Mg_Al^× (site 2 of 4) in Mg3LaAl8 (P3, No. 143) (36-atom supercell, referenced to the pure elements) was studied in WC (remark: doubtful: it includes the strain energy of another functional's geometry), where its formation energy equals 0.4 eV.

Mg_Sn^× in Sr2Mg6Sn3 (P31m, No. 157) (33-atom supercell, referenced to the pure elements) was studied in DFT (r2SCAN), where its formation energy equals 1.9 eV.

A neutral In-on-As antisite in Ta4InC2As (P-6m2) (32-atom cell, from the pure elements) was studied in r2SCAN-L (remark: doubtful: it includes the strain energy of another functional's geometry), where its formation energy equals 2.1 eV.

Within DFT (r2SCAN), V_Nb^× in ZrNbRh6 (P63/mmc, No. 194) (48-atom supercell, referenced to the pure elements) is found to have a formation energy of 5.3 eV.

V_Te^× (site 3 of 6) in Cd7STe6 (R3m, No. 160) (42-atom supercell, referenced to the pure elements) was studied in DFT (r2SCAN), where its formation energy equals 2.7 eV.

Within DFT-PBEsol, v_V^× (next to 2 Ti) in TiV5Sn2 (P-4m2, No. 115) (32-atom supercell, referenced to the pure elements) is found to have a formation energy of 1.2 eV.

A neutral Tc vacancy in CsTcCl6 (R-3m) (32-atom cell, from the pure elements) was studied in PET-OMat-S (machine-learned potential), where its formation energy equals 8.1 eV.

V_Te^× in Li3HTeO4 (P21/m, No. 11) (36-atom supercell, referenced to the pure elements) was studied in DFT (LDA) (remark: doubtful: it includes the strain energy of another functional's geometry), where its formation energy equals 8.8 eV.

Within hybrid DFT (HSE06), Se_S^× in ordered PbS0.25Se0.5Te0.25 (P2/m, No. 10) (32-atom supercell, referenced to the pure elements) (remark: doubtful: it includes the strain energy of another functional's geometry) is found to have a formation energy of -0.2 eV.

Within SevenNet-l3i5 (machine-learned potential), a neutral As-on-P antisite in CdSiAsP (I212121) (32-atom cell, from the pure elements) is found to have a formation energy of 0.1 eV.

Within DFT-PBEsol, V_Hf^× (site 3 of 3) in Hf5Ti2C7 (P-1, No. 2) (42-atom supercell, referenced to the pure elements) is found to have a formation energy of 9.3 eV.

Within r2SCAN+SOC, a neutral Sc-on-In antisite in Sc4Pd2AgIn (R-3m) (32-atom cell, from the pure elements) (remark: doubtful: it includes the strain energy of another functional's geometry) is found to have a formation energy of 1.7 eV.